Calculated properties

Compound & System & Theory & Remark & Nearest-neighbour distance from the molecule's In to surface O [Å] & net charge of the adsorbed molecule by Bader charge analysis [e] \\
\hline
amorphous SiO$_{2}$ film surface with an areal OH density of 4.1/nm² & trimethylindium adsorbed, 1.45 nm² cell & r2SCAN+rVV10 & one patch of a glass that a learned potential made; the slab has a lower form & 2.47 & 0.04 \\